zinc blende GaN with Zr on 12.5% of the cation sites and compensating vacancies on 4.17% of the cation sites, stress-free, one quasi-random Ga40Zr6N48 cell by DFT-LDA (remark: not checked against measurements) => E − E$_{wz}$ 40.4 meV per formula unit
zinc blende GaN doped with Ge on 12.5% of cation sites, charge-compensated by cation vacancies on 4.17% of cation sites, stress-free, one quasi-random Ga40Ge6N48 cell by HSE06 on r2SCAN+rVV10 geometries (remark: not checked against measurements) => E − E$_{wz}$ 23.4 meV per formula unit
rock salt ZnO with Sr on 16.7% of the cation sites, stress-free, one quasi-random Zn40Sr8O48 cell by HSE06 on r2SCAN+rVV10 geometries (remark: the same calculation in r2SCAN+rVV10 missed its lab check) => E − E$_{wz}$ 223.5 meV per formula unit
rock salt GaN with Sc on 4.17% of the cation sites, stress-free, one quasi-random Ga46Sc2N48 cell by r2SCAN+rVV10 (remark: this method missed its lab check) => E − E$_{wz}$ 812.3 meV per formula unit
rs-GaN with 33.3 cation% Sc, stress-free, one quasi-random Ga32Sc16N48 cell by r²SCAN (remark: the same calculation in r2SCAN+rVV10 missed its lab check) => E − E$_{wz}$ 420.9 meV per formula unit
cubic rocksalt (B1) Al$_{0.67}$Sc$_{0.33}$N with magnesium and hafnium substituting 2.08% and 2.08% of the cations, respectively, stress-free, one quasi-random Al30Sc16HfMgN48 cell by r2SCAN+rVV10 (remark: this method missed its lab check) => E − E$_{wz}$ 90.3 meV per formula unit
silicon-doped, cation-deficient GaN, hexagonal BN-like polymorph with planarity enforced, 18.8% dopant and 6.25% compensating vacancies on cation sites, stress-free, one quasi-random Ga36Si9N48 cell by r²SCAN (remark: not checked against measurements) => E − E$_{wz}$ 427.9 meV per formula unit
rs-Al$_{0.83}$Sc$_{0.17}$N with 50 cation% Ga, stress-free, one quasi-random Ga24Al16Sc8N48 cell by r2SCAN+rVV10 (remark: this method missed its lab check) => E − E$_{wz}$ 465.0 meV per formula unit
Hf-doped rocksalt GaN with Hf on 6.25% of cation sites and charge-compensating cation vacancies on 2.08%, stress-free, one quasi-random Ga44Hf3N48 cell by r2SCAN+rVV10 (remark: this method missed its lab check) => E − E$_{wz}$ 718.0 meV per formula unit
rs-AlN with 25 cation% Yb, stress-free, one quasi-random Al36Yb12N48 cell by r2SCAN+rVV10 (remark: this method missed its lab check) => E − E$_{wz}$ 306.1 meV per formula unit
layered hexagonal phase of GaN containing zinc at 33.3% and tantalum at 16.7% of the cation sites, constrained to stay flat, stress-free, one quasi-random Ga24Zn16Ta8N48 cell by DFT-LDA (remark: not checked against measurements) => E − E$_{wz}$ 200.9 meV per formula unit
rs-GaN with 33.3 cation% Sc, stress-free, one quasi-random Ga32Sc16N48 cell by HSE06 on r2SCAN+rVV10 geometries (remark: the same calculation in r2SCAN+rVV10 missed its lab check) => E − E$_{wz}$ 415.4 meV per formula unit
rock salt AlN with Mg on 4.17% of the cation sites and Hf on 4.17% of the cation sites, stress-free, one quasi-random Al44Mg2Hf2N48 cell by r²SCAN (remark: the same calculation in r2SCAN+rVV10 missed its lab check) => E − E$_{wz}$ 308.7 meV per formula unit
rs-Al$_{0.67}$Sc$_{0.33}$N with 12.5 cation% Gd, stress-free, one quasi-random Al26Sc16Gd6N48 cell by DFT-LDA (remark: the same calculation in r2SCAN+rVV10 missed its lab check) => E − E$_{wz}$ 81.2 meV per formula unit
Lu-doped zinc-blende Al$_{0.75}$Sc$_{0.25}$N (4.17% of cations replaced), stress-free, one quasi-random Al34Sc12Lu2N48 cell by DFT-LDA (remark: not checked against measurements) => E − E$_{wz}$ 108.4 meV per formula unit
rs-AlN with 8.33 cation% Nd, stress-free, one quasi-random Al44Nd4N48 cell by DFT-LDA (remark: the same calculation in r2SCAN+rVV10 missed its lab check) => E − E$_{wz}$ 319.7 meV per formula unit